Simulation summary

ZnIn2GeO6 in R3 by mBJ -> electron effective mass m* 0.30 m_e
C8H6Te2 in P21/c by r²SCAN+D3(BJ) (remark: doubtful) -> hole conductivity effective mass (directional harmonic mean) 1.439 m_e
MgCdZn2S4 in I-42m by TASK -> hole conductivity effective mass (directional harmonic mean) 0.568 m_e
AuAg2Sn4 in C2/m, -3% biaxial strain in the (001) plane by DFT-r2SCAN -> distance from Au to its farthest first-shell neighbor 2.956 Å, relative change in the (001) interplanar spacing 4.027 %
TiVSnS₆ in R3 by PBEsol+DMFT -> largest lasting magnetic moment of any d shell in the paramagnetic regime 0.552 Bohr magnetons, maximum instantaneous local moment of a d shell 1.834 Bohr magnetons, ratio of the quasiparticle effective mass to the band mass 1.441
AlPd6Te in P4/mmm by PET-OMat-S (machine-learned potential) -> Voigt–Reuss–Hill shear modulus 28.66 GPa, aggregate Young's modulus Y (VRH) 79.99 GPa, elastic tensor component C11 156.8 GPa, elastic tensor component C12 118.2 GPa, elastic tensor component C13 110.5 GPa, elastic tensor component C33 159.6 GPa
BaCa3Te4 in Cmmm by MACE-MPA-0 (machine-learned potential) -> ΔEf -1.68 eV/atom
Ba₂NiGe₂O₇ in P4̄2₁m by DFT-r2SCAN -> ΔEf -2.24 eV/atom